Relaxed structures from a DFT study of Zn2SnO4 (P4122) with Ce on 6.25% of the Sn sites (7.7×10²⁰ cm⁻³); periodic array of neutral dopants, at the undoped r2SCAN lattice

They can include metastable forms, forms that only their symmetry keeps from distorting, and reference structures, such as a clean host or a free molecule. Many lattices were held, and may come from another functional.

A doped cell (1 Ce, 64 O, 15 Sn and 32 Zn atoms), relaxed in r2SCAN on the undoped crystal's lattice:
112
Lattice="6.133 6.133 8.6148 6.133 -6.133 -8.6148 -6.133 6.133 -8.6148" pbc="T T T"
Zn 1.557 1.565 -13.959
Sn 3.059 -1.432 -12.924
O 1.557 -0.064 -12.858
Zn -1.552 1.555 -11.844
O 2.922 -1.581 -10.852
Zn 1.38 -0.003 -10.764
Sn 1.448 3.064 -10.768
O 0.065 1.568 -10.713
O 2.934 1.574 -10.686
Zn 4.573 -1.556 -9.696
Zn -1.514 4.497 -9.717
Zn 4.582 4.581 -9.691
O 1.567 0.058 -8.668
O 1.578 2.929 -8.697
O -4.724 6.053 -8.705
Zn 6.107 -4.735 -8.634
O 4.566 0.058 -8.562
Zn 0.004 1.375 -8.61
Sn 3.066 1.432 -8.615
O 4.548 -3.202 -8.531
O -1.574 2.901 -8.531
O 4.555 2.929 -8.532
O -1.409 6.053 -8.524
Zn 1.56 -1.556 -7.534
Zn 1.551 4.581 -7.539
O 6.094 -4.566 -6.52
Sn 4.71 -3.068 -6.459
Zn 4.753 -0.003 -6.466
O -0.064 1.57 -6.513
O 3.199 1.574 -6.544
O 6.068 1.568 -6.516
Sn -1.439 3.07 -6.464
Sn 4.685 3.064 -6.462
Zn 4.76 6.136 -6.465
O 3.211 -1.581 -6.378
O 6.075 -1.563 -6.403
O -2.938 4.567 -6.388
O -0.048 4.552 -6.385
O 3.201 4.561 -6.381
O 6.057 4.56 -6.387
Zn -1.317 6.139 -6.403
O -2.875 7.711 -6.395
Zn 1.55 1.563 -5.382
Zn 7.685 1.555 -5.385
Zn 1.584 7.694 -5.372
O 4.563 -2.93 -4.389
O 4.576 -0.064 -4.371
O -1.596 3.203 -4.397
O 4.552 3.214 -4.396
O 4.566 6.08 -4.364
Sn 3.074 -1.432 -4.306
Zn 6.142 -1.38 -4.314
O 1.56 -0.071 -4.276
O 7.7 -0.053 -4.251
Zn 0.001 4.747 -4.302
Sn 3.064 4.708 -4.31
Zn 6.124 4.753 -4.301
O -1.56 6.062 -4.338
O 1.567 6.081 -4.25
O 7.714 -2.919 -4.219
O 1.559 3.228 -4.245
O 7.703 3.203 -4.226
Zn 4.576 1.565 -3.27
Zn -1.55 7.696 -3.233
O 2.938 -1.566 -2.227
O 6.209 -1.573 -2.227
O 9.065 -1.572 -2.234
Zn 1.317 0.006 -2.211
O 2.875 1.578 -2.22
Sn 1.411 3.083 -2.176
Sn 7.556 3.065 -2.155
O 0.043 4.585 -2.225
O 2.927 4.555 -2.237
O 6.19 4.57 -2.212
Zn 1.377 6.138 -2.157
Sn 1.439 9.203 -2.151
Zn 7.506 0.003 -2.149
O 0.036 1.575 -2.116
O 6.172 1.567 -2.095
O 9.047 1.576 -2.073
O 0.064 7.703 -2.101
O 2.934 7.712 -2.069
Zn 4.586 4.579 -1.071
O 7.707 0.063 -0.053
O 7.718 2.931 -0.083
O 1.482 2.977 -0.112
O 1.561 6.189 -0.059
O 1.574 9.034 -0.084
Ce 3.066 1.293 0
Zn 6.159 1.398 0.019
Sn 9.199 1.436 0
Zn -0.004 7.508 -0.005
Sn 3.066 7.548 0
O 10.692 0.063 0.053
O 4.651 2.977 0.112
O 4.572 6.189 0.059
Zn 1.547 4.579 1.071
Zn 1.514 10.63 1.102
O 6.097 1.575 2.116
O 9.352 1.576 2.073
O 3.199 7.712 2.069
Sn 4.722 3.083 2.176
O 3.206 4.555 2.237
O 6.09 4.585 2.225
Zn 4.756 6.138 2.157
O 4.574 3.228 4.245
Sn 3.069 4.708 4.31
Zn 6.132 4.747 4.302
O 4.566 6.081 4.25
O 7.729 3.203 4.397
Zn 4.549 7.694 5.372
O 6.181 4.552 6.385
